| formula | symmetry | system | functional | result |
|---|---|---|---|---|
| (11-20) Ba<sub>2</sub>RhNi<sub>2</sub> surface | R-3m | thickness t = 4.2 Å | hybrid DFT (HSE06) | density of states within about 0.2 eV of the Fermi level 0.664 states/eV per atom |
| MgZn<sub>4</sub>O<sub>5</sub> | Immm | Ni dopant on a Zn site (Ni<sub>Zn</sub>) (site 2 of 2), on 1 of 20 sublattice sites | WC | net spin moment of the cell 2 μB; largest spin moment on one atom 1.529 μB |
| (1 1 0) Ti<sub>3</sub>Se<sub>4</sub> surface | C2/m | thickness t = 10.0 Å | optB88-vdW | work function 4.77 eV |
| Ti<sub>2</sub>FePt | P4/mmm | - | hybrid DFT (HSE06) | calculated band gap 0.00 eV |